[r²SCAN+rVV10] Pnma yttrium fluoride (010)/I4/mmm tungsten disilicide (101) interface (remark: this method missed its lab check): out-of-plane optical permittivity ε∞,⊥ of the film = 2.59
[HSE06 + SOC] In0.75Ga0.25P–In0.1875Al0.8125P heterointerface on a (001) GaAs substrate: CBO (second layer − the first layer) = -0.029 eV, VBO (first layer − the second layer) = 0.453 eV, theoretical Eg(first layer) = 1.615 eV, theoretical Eg(second layer) = 2.039 eV
[r²SCAN with HSE06 band edges] Ca on Ga2AsSb(110) (remark: this method failed a lab check: a barrier's change between two contacts on one III–V crystal; this method failed a lab check: a barrier's change between two nitrides or other such compounds on Si or Ge): Ec − EF at the interface = 0.08 eV, EF − Ev at the interface = 0.33 eV
[r²SCAN+rVV10] P4mm barium titanate (100)/F-43m niobium iron antimonide (110) interface: work per unit area to separate the interface into two free surfaces = 1.70 J/m², smallest cross-interface atomic separation = 1.97 Å, interface dipole = 0.10 eV